DFT results

Formula; System; Functional; Remark; Result
V_O–NH complex near the a-SiO2/a-InGaZnO4 interface (model 2); 6.6 Å from interface 1 on the amorphous InGaZnO4 side; HISS; "one site in one model; a nearby site is lower; a lower state of another sort isn't counted; a lower structure may be missing; the passivant doesn't stay bonded at the defect; not checked against measurements"; "binding energy (positive if bound) relative to a free NH radical (charge +2 before and after) 2.49 eV; binding energy (positive if bound) relative to a free NH radical (Fermi level at the VBM of amorphous InGaZnO4) 2.49 eV; binding energy (positive if bound) relative to a free NH radical (Fermi level at mid-gap of amorphous InGaZnO4) 3.81 eV"
O vacancy plus added NH near the interface between amorphous HfO2 and the amorphous In2O3 beneath it; 0.6 Å from interface 1 on the amorphous In2O3 side; r2SCAN; "one site in one model; a lower structure may be missing; the passivant doesn't stay bonded at the defect; includes a wider rearrangement of the stack; not checked against measurements"; "binding energy (positive if bound) relative to a free NH radical (Fermi level at the VBM of amorphous In2O3) 3.76 eV; binding energy (positive if bound) relative to a free NH radical (Fermi level at mid-gap of amorphous In2O3) 2.65 eV"